formula & space group & functional & heat of formation [eV atom⁻¹] \\
\hline
CoSn$_{3}$Ti$_{5}$ & P6$_{3}$/mcm & r2SCAN meta-GGA & -0.39 \\